DFT results

Q: What does PBEsol give for Ga1 In2 N5 Sc2 [Cm, No. 8] (+3% shear strain between [100] and [010])?
A: The hole mass (harmonic mean over directions) is 0.479 m_e, the energy relative to the unstrained cell is 2.165 meV/atom and the shear stress is 1.985 GPa.

Task: estimate the PBEsol result for Cu1 N2 Rb1 Ti1 [P-4m2, No. 115].
Answer: hole mass (harmonic mean over directions) 1.391 m_e

Q: What does PBEsol give for Mg3 S4 Zn1 [C2/m, No. 12] (+1.2% biaxial strain in the (010) plane)?
A: The hole mass (harmonic mean over directions) is 0.669 m_e, the energy relative to the unstrained cell is 2.433 meV/atom and the mean in-plane stress, positive in tension is 1.985 GPa.

Q: What does PBEsol give for O6 Ti1 Zn2 Zr1 [C2/m, No. 12] (-2% biaxial strain in the (001) plane)?
A: The hole mass (harmonic mean over directions) is 0.874 m_e.

Q: What does LDA (VWN) give for Bi1 Br6 Cs2 Li1 [Fm-3m, No. 225] (+1% uniaxial strain along [111])?
A: The hole mass (harmonic mean over directions) is 1.457 m_e.

Task: estimate the PBEsol result for aluminum orthovanadate (AlVO4) [P-42_1m, No. 113].
Answer: hole mass (harmonic mean over directions) 2.675 m_e

Q: What does mBJ give for In4 S1 Te5 [Cm, No. 8] (remark: doubtful)?
A: The hole mass (harmonic mean over directions) is 0.988 m_e.

Task: estimate the PBEsol result for Mg3 Se5 Zn2 [C2/m, No. 12].
Answer: hole mass (harmonic mean over directions) 0.397 m_e

Task: estimate the r²SCAN result for Cs2SnBr3I3 [R3m] (+2% biaxial strain in the (11-20) plane, other dimensions held) (remark: doubtful).
Answer: hole mass (harmonic mean over directions) 0.881 m_e

Q: What does r²SCAN give for Li1 Na1 Se4 Y2 [Cm, No. 8] (on the lattice of NaLiY2S4)?
A: The hole mass (harmonic mean over directions) is 0.406 m_e.

Q: What does PBE give for Ca1 Ga4 O7 [C2/c, No. 15] (+2% biaxial strain in the (001) plane) (remark: doubtful)?
A: The hole mass (harmonic mean over directions) is 1.704 m_e.

Q: What does PBE give for Al1 Ga2 P4 Y1 [Pm, No. 6]?
A: The hole mass (harmonic mean over directions) is 0.984 m_e.

Q: What does PBE give for H2 Na2 O1 Se1 [Pm, No. 6] (at 8 GPa)?
A: The hole mass (harmonic mean over directions) is 0.732 m_e.

Task: estimate the PBEsol result for Ba1 O6 Pb1 Ti2 [Amm2, No. 38] (+1.6% uniaxial strain along [001]) (remark: doubtful).
Answer: hole mass (harmonic mean over directions) 1.267 m_e

Q: What does RPBE give for PbCd2S3 [Cc]?
A: The hole mass (harmonic mean over directions) is 1.057 m_e.

Q: What does PBEsol give for cubic K2Sn2O3 (-0.8% biaxial strain in the (111) plane)?
A: The hole mass (harmonic mean over directions) is 0.193 m_e, the energy relative to the unstrained cell is 0.657 meV/atom and the mean in-plane stress, positive in tension is -0.477 GPa.